First-principles data

Task: estimate the rev-vdW-DF2 result for C2H5 adsorbed on Co(0001).
Answer: nearest surface Co distance from adsorbate C 2.15 Å, maximum C–H bond distance in the adsorbate 1.15 Å and r(C–C) within the adsorbate 1.53 Å

Task: estimate the rev-vdW-DF2 result for CH3CO adsorbed on Al/Co-terminated CoAl(110).
Answer: nearest surface Co distance from adsorbate C 1.87 Å, nearest surface Al distance from adsorbate O 1.89 Å, nearest surface Co distance from adsorbate O 2.04 Å, d(C–H) in the adsorbate 1.10 Å, r(C–C) within the adsorbate 1.51 Å and d(C–O) in the adsorbate 1.37 Å